Simulation summary

Compound  Symmetry  System  Theory  Result
Mg4IrCu  I422  -  PBEsol+SOC  median phonon energy weighted by contribution to the resistivity at 77 K 9.9 meV
GaFeTeO6  #163  at 600 K  r2SCAN+U  lattice thermal conductivity along the a axis within a single 100 nm grain 3.7 W/(m·K); lattice thermal conductivity along the b axis within a single 100 nm grain 3.7 W/(m·K); c-axis lattice thermal conductivity of a single 100 nm grain 3.4 W/(m·K)